r2SCAN meta-GGA predicts that Pd$_{2}$RhTe$_{2}$ (Ibam, No. 72) has a lightness in the CIE L*a*b* color space of 81, an a* of -2, a b* of 5 and a C* (CIELAB color) of 5.
r2SCAN+U+rVV10 gives MgNi(OH)$_{2}$Cl$_{2}$ (P3m1, No. 156) a spin splitting between the valence band edges of 0.13 eV and an opposite-spin conduction band edge above the CBM of 1.27 eV.
r2SCAN + SOC gives ZnAlPS (R3m, No. 160) a hole-band spin splitting of 0.00 meV and a conduction-band spin splitting of 0.00 meV.
HSE06 hybrid DFT gives NaAg$_{2}$TcBr$_{8}$ (P2/m, No. 10) a theoretical direct band gap of 0.19 eV.
r2SCAN+rVV10 predicts that Ca$_{3}$SbP (Cm, No. 8) has a number of electrons in occupied 5s states per Sb atom of 1.8, an occupied Sb 5s band center relative to the valence band maximum of -8.31 eV, a number of electrons in occupied 5p states per Sb atom of 5.0, an occupied Sb 5p band center relative to the valence band maximum of -1.39 eV, a number of electrons in occupied 3p states per P atom of 5.0 and an occupied P 3p band center relative to the valence band maximum of -1.60 eV.
r2SCAN meta-GGA gives ordered ZrSb$_{0.5}$As$_{0.25}$P$_{0.25}$ (P$\bar{3}$m1, No. 164) an unscreened Drude plasma energy of 2.40 eV, an unscreened plasma energy (minimum over polarisation directions) of 1.98 eV, a lowest plasmon energy of 17.75 eV, an opaque-surface solar absorptance α$_{sol}$ of 48 %, a fraction of daylight transmitted by a 10-nm-thick film of 27 % and a width of the photon-energy range with hyperbolic dispersion of 0.00 eV.
r2SCAN meta-GGA gives KLuSiS$_{4}$ (P2$_{1}$, No. 4) an average Bader volume of K of 22.1 Å3, an average Bader volume of Lu of 14.1 Å3, an average Bader volume of Si of 5.3 Å3 and an average Bader volume of S of 32.0 Å3.
r2SCAN + SOC predicts that Rb3LaBi2S6 (C2/m) has a hole-band spin splitting of 0.00 meV, a VB spin-splitting coefficient α of 0.00 eV Å, a conduction-band spin splitting of 0.00 meV and a spin-splitting coefficient α$_{CB}$ of 0.00 eV Å.
r2SCAN meta-GGA predicts that BaZn2AlSi (I4mm) has a magnitude of e²qQ/h at the Zn site of 11.0 MHz, a maximum zinc nuclear quadrupole resonance (NQR) frequency of 3.22 MHz, a zz component of the Al electric-field-gradient tensor in its principal axis system of -0.27 ×10²¹ V/m², an EFG asymmetry (Al) of 0.00, a magnitude of e²qQ/h at the Al site of 0.954 MHz and a maximum aluminum nuclear quadrupole resonance (NQR) frequency of 0.286 MHz.
r2SCAN+U predicts that FrScCr$_{2}$O$_{8}$ (P$\bar{3}$, No. 147) has an average Bader volume of Fr of 39.3 Å3, an average Bader volume of Sc of 8.4 Å3, an average Bader volume of Cr of 7.3 Å3 and an average Bader volume of O of 17.9 Å3.
HSE06 hybrid DFT gives Na2SrVCl6 (R3) a theoretical electronic band gap of 4.4 eV.
r2SCAN meta-GGA gives Sr$_{2}$Pd$_{6}$GeBi (C2/m, No. 12) a number of electrons in occupied 4d states per Pd atom of 9.5, a Pd 4d-band center vs. E$_{F}$ (occupied states) of -2.75 eV, a number of electrons in occupied 4s states per Ge atom of 1.4, a Ge 4s-band center vs. E$_{F}$ (occupied states) of -9.30 eV, a number of electrons in occupied 4p states per Ge atom of 2.9 and a Ge 4p-band center vs. E$_{F}$ (occupied states) of -3.32 eV.
r2SCAN meta-GGA gives Sr$_{6}$CeO$_{8}$ (Fm$\bar{3}$m, No. 225) a zz component of the Sr electric-field-gradient tensor in its principal axis system of 4.93 ×10²¹ V/m², an EFG asymmetry (Sr) of 0.74, a magnitude of e²qQ/h at the Sr site of 36.4 MHz, a maximum strontium nuclear quadrupole resonance (NQR) frequency of 5.79 MHz and a zz component of the Ce electric-field-gradient tensor in its principal axis system of 0.00 ×10²¹ V/m².
r2SCAN meta-GGA predicts that Li$_{3}$ScBr$_{4}$Cl$_{2}$ (C2, No. 5) has a volume per atom of 24 Å^3/atom.
r2SCAN+rVV10 predicts that RbAgNdCl$_{5}$ (C2/c, No. 15) has an effective hole mass along a direction tilted 2° from the normal to the b–c plane of 3.1 m0, an effective mass of holes in the b direction of 3.7 m0 and a m$_{h}$* (2° from c) of 5.5 m0.
HSE06 hybrid DFT gives ordered AgIn$_{0.5}$Ga$_{0.5}$TeSe (C2, No. 5) a theoretical electronic band gap of 1.1 eV.